HSE06 predicts that the O–Fe complex (O_N–Fe_Ga) in gallium nitride (GaN) (charge 0, spin 2, about Cs symmetry, nucleus: O with 3 Ga at 1.96 to 1.98 Å and 1 Fe at 2.20 Å, part of the defect, 2.2 Å from the atom with the most spin) has a principal ¹⁷O hyperfine value (smallest in size) of -6.59 MHz, a principal ¹⁷O hyperfine value (middle in size) of -7.75 MHz, a principal ¹⁷O hyperfine value (largest in size) of -11.6 MHz and a core-polarization part of the isotropic ¹⁷O hyperfine coupling of 1.00 MHz.
r2SCAN+rVV10 predicts that the reaction Si-O + NH3 → Si-NH2 + H-O of one molecule with one Si-O bond in La2Si2O7 with an amorphous structure (at one 1.63 Å bond picked for a low transition state, with the attacked Si bonded to 4 O, and the leaving O to 1 Si and 2 La at angles of 100° and 130° to the bond, with the molecule beside it, before it reacts) (remark: a learned potential made the glass; other bonds change too) has a distance from the attacked Si to the leaving O of 1.65 Å, a distance from the attacked Si to the molecule's N of 3.39 Å, a distance from the molecule's N to the transferred H of 1.02 Å and a distance from the leaving O to the transferred H of 2.21 Å.
r2SCAN+rVV10 gives ClF3 on fluorinated bixbyite In2O3(111) (3.4 bridging F/nm²) (intact molecule, surface coverage 0.56 nm^-2) (remark: partly dissociated, with a bond stretched by over 18%; at best metastable, as a reacted form is lower in r2SCAN+rVV10) a net Bader charge on the adsorbate of -0.33 e and a vacuum level shift on adsorption of 0.37 eV.
RPBE ΔSCF on r2SCAN+rVV10 geometries gives a surface Ru atom (bonded to 9 Ru, and to 2 C of the adsorbate; 0.1 Å above the adsorbate-free surface's top heavy atom) beside intact adsorbed Ru(acac)3 on adsorbate-free Ru(0001) (θ = 0.63 nm⁻²) (remark: its lab check passed, but had no case like this; partly dissociated, with a bond stretched by over 18%) a core-level Ru 3d5/2 binding energy (from the Fermi level, calibrated to one measured line) of 279.67 eV and a core-level Ru 3d5/2 binding-energy shift (relative to the substrate's own line) of -0.32 eV.
HSE06 predicts that the H–Al complex (H_i–Al_Si) in β-silicon nitride (P63/m) (overall spin moment 0 μB when the defect charge is 0, 1 μB when it is -1, metastable arrangement when it is -1) (remark: one charge is never the lowest (negative U); such values missed their lab check) has a relaxation energy (charge 0, from the geometry of charge -1) of 1.81 eV, a Huang Rhys factor (charge 0, from the geometry of charge -1) of 29, an effective phonon energy (charge 0, along the 0/-1 configuration coordinate) of 58 meV, an effective phonon energy (charge -1, along the 0/-1 configuration coordinate) of 50 meV and an emission width at 0 K (hole capture at charge -1) of 0.86 eV.
optB88-vdW//rev-vdW-DF2 predicts that the reaction cyclo[C(CH3)(NCH3)N(CH3)SiH]* → SiHN(C(CH3)(NCH3))(CH3)* on Ni(111) (remark: the same calculation in rev-vdW-DF2 missed its lab check) has an activation barrier from the adsorbed reactant of 0.24 eV.
transition-state theory with Eckart tunneling on CCSD(T)//ωB97X-D3(BJ) predicts that the gas-phase conversion of BCl(OH)2 to B(OH)3 via protonolysis by H2O with release of HCl (remark: the same calculation in ωB97M-V missed its lab check on rates) has a log10 of the rate constant in cm³ molecule⁻¹ s⁻¹ (100 °C, high-pressure limit) of -21.3, a log10 of the rate constant in cm³ molecule⁻¹ s⁻¹ (200 °C, high-pressure limit) of -19.6, a log10 of the rate constant in cm³ molecule⁻¹ s⁻¹ (300 °C, high-pressure limit) of -18.4 and a log10 of the rate constant in cm³ molecule⁻¹ s⁻¹ (400 °C, high-pressure limit) of -17.6.
RPBE on r2SCAN geometries predicts that Ru migration by the vacancy mechanism in NiAl (Pm-3m) (starting from Ru on Al's site and a vacancy of Al, whose lowest pair has Ru moved to Ni's site) (remark: not checked against measurements; a lower, disordered structure isn't counted) has a solute-vacancy binding energy (positive if they attract) of 0.46 eV.
r2SCAN predicts that an ordered alloy with Te on 1 of 16 Si sites in Si (Fd-3m) (neutral Si15Te cell of symmetry R3m, in tension along [111], other stresses relaxed) (remark: the cell distorts with no load, and only one orientation of that was followed; a metastable form, as the cell has a lower one with no load) has a distance between the Si-Si neighbours that the load stretches most (at 0% tensile strain) of 2.383 Å, a distance between the Si-Si neighbours that the load stretches most (at 1% tensile strain) of 2.398 Å, a distance between the Si-Si neighbours that the load stretches most (at 2.5% tensile strain) of 2.422 Å, a distance between the Si-Si neighbours that the load stretches most (at 5% tensile strain) of 2.468 Å, a distance between the Si-Si neighbours that the load stretches most (at 7.5% tensile strain) of 2.519 Å and a distance between the Si-Si neighbours that the load stretches most (at 10% tensile strain) of 2.585 Å.
RPBE on r2SCAN geometries gives vacancy-mediated migration of Fe in molybdenum phosphide (MoP) (P-6m2) (replacing molybdenum, with a molybdenum-site vacancy as its partner) a magnetic moment of Fe (at the transition state) of 1.56 μB.
PBEsol gives Sc-V co-doped m-Hf0.5Zr0.5O2 (P21/c), 9.38 cat% Sc and 9.38 cat% V (unstressed, disorder represented by a single Hf13Zr13Sc3V3O64 quasirandom cell) (remark: not checked against measurements) a shortest edge of the pseudocubic cell of 5.080 Å, a middle edge of the pseudocubic cell of 5.135 Å and a longest edge of the pseudocubic cell of 5.304 Å.
r2SCAN+rVV10 predicts that the band of the symmetric C-H stretch of CH3 bonded to N (2 modes per cell) at the reacting site after the step O-HfCl3* + Me2NNH2 → O-HfCl2(NHNMe2)* + HCl (earlier: HfCl4 binds at O-H and loses Cl as HCl) on α-cristobalite SiO2(101) with 4.9 single silanols per nm² (1.6 nm² cell) (remark: such values missed their lab check in r2SCAN+rVV10; the product may have lower forms) has a harmonic wavenumber of the band's lowest mode of 2989 cm-1 and a harmonic wavenumber of the band's highest mode of 2994 cm-1.
HSE06 on r2SCAN geometries gives an O atom (bonded to 2 In and 1 Ga at 1.85 to 2.16 Å) in amorphous oxide with a metal composition of In:Ga:Zn = 2:1:2 (defect-free quenched configuration #6) (remark: such values missed their lab check; a learned potential made the glass) a quadrupole coupling C_Q of ¹⁷O of 4.84 MHz.
r2SCAN gives an O atom (bonded to 3 Ga and 1 Zn; 3.19 Å from the defect) at interstitial H (charge -1; as H on metal; nearest metals Ga at 1.6 Å, Ga at 2.3 Å, Ga at 2.6 Å, Ga at 3.0 Å and Ga at 3.2 Å) in a-GaZnO (Ga:Zn = 5:1) (remark: such values missed their lab check; a learned potential made the glass; usually not the lowest form at this charge) a quadrupole coupling C_Q of ¹⁷O of -1.85 MHz and a field-gradient asymmetry η of 0.69.
r2SCAN predicts that an O atom (bonded to 4 In; 3.67 Å from the defect) at interstitial H (charge +1; as a hydroxyl; nearest metals In at 2.6 Å, In at 2.6 Å, Zn at 2.7 Å, In at 2.8 Å and In at 3.3 Å) in amorphous oxide with a metal composition of In:Ga:Zn = 10:1:1 (remark: not checked against measurements; a learned potential made the glass; without the cell's charged background, about 0.2 eV higher per unit of positive charge; with the core hole its sign may differ) has an initial-state O 1s binding-energy shift (relative to its element's mean in the defect-free film) of 0.31 eV and an initial-state O 1s binding-energy shift (relative to the same atom without the defect) of -0.13 eV.
HSE06 gives the Zr–N complex (Zr_La–N_O) in hexagonal lanthana (P-3m1) (lowest formation energy configuration for each q) (remark: the supercell may bias an open shell's anisotropy; not checked against measurements) a lowest principal value of the elastic dipole (positive if it expands the crystal) (charge +3, Fermi level at the valence band top) of 1.7 eV, a middle principal value of the elastic dipole (positive if it expands the crystal) (charge +3, Fermi level at the valence band top) of 3.6 eV and a highest principal value of the elastic dipole (positive if it expands the crystal) (charge +3, Fermi level at the valence band top) of 4.7 eV.